MgO, missing Mg atom, charge -1, spin 1/2, about C4v symmetry, nucleus: Mg with 6 O at 2.02 to 2.15 Å, 2.15 Å from the atom with the most spin, mean of 4 alike
functional: PBEsol on HSE06 geometries
remark: HSE06, which gave the structure, may spread the hole too far
²⁵Mg quadrupolar coupling constant C_Q: 1.53 MHz
net unpaired spin inside the atomic Voronoi polyhedron: -0.004 electrons